Calculated properties

Calculations on CdCaCs2F6 (Fm-3m) with r²SCAN yield a mean linear thermal expansion coefficient at 300 K within the full quasi-harmonic approximation (r2SCAN) of 16.9 ppm/°C, a r²SCAN fraction of the positive part of CTE(300 K) compensated by modes with γi < 0 of 1 % and a r2SCAN thermal pressure coefficient in the high-temperature limit of 2.87 MPa/K. With r2SCAN+rVV10, harmonic, we obtain for In2CuNaTe4 (I-42m) (element: Cu) an RMS displacement of Cu along one axis at 298 K (r2SCAN+rVV10) of 0.165 Å. With GGA-PBEsol, we obtain for the Cu4HfSc (111) surface (P4/mmm) a specific surface energy of 1.82 J/m2. With r²SCAN, we obtain for the Sn2CuNa3Ge2 (110) surface (Pmmn) a specific surface energy of 0.26 J/m2. Calculations on AlMgON (I41md) with r2SCANh yield a total magnetic moment per atom of 0.00 Bohr magnetons per atom. Calculations on MoNiO4 (Cmcm) with r2SCAN+U yield a ρ of 4.77 g/cm³ and an energy relative to the most stable decomposition products of 11 meV per atom. Calculations on the Au2Li (0001) surface (R-3m) with r²SCAN yield a specific surface energy of 0.54 J/m2. Calculations on Al2Ca3C2O2 (R-3m) with HSE yield a calculated minimum vertical gap between the valence and conduction bands of 2.89 eV, a ρ of 3.19 g/cm³ and an energy relative to the most stable decomposition products of 4 meV per atom.